Simulation summary

Compound  Space group  Method  Crystallographic density D<sub>x</sub> [g/cm³]  Formation energy ΔE<sub>cp</sub> relative to the most competing phases [meV per atom]
CsMo<sub>2</sub>O<sub>13</sub>P<sub>3</sub>  #4  r2SCAN+U  3.47  -4